First-principles data

Formula	Symmetry	System	Theory	Result
In6GaBi	#123	Si dopant on an In site (next to 4 Ga and 8 In), site fraction 1/24	PBEsol	mean distance from the doped site to its 12 nearest neighbours 3.202 Å; change in volume per atom -1.343 %
(11-20)-oriented CsK2At3 surface	#164	10.4 Å thick film	PBEsol	ionization energy 5.12 eV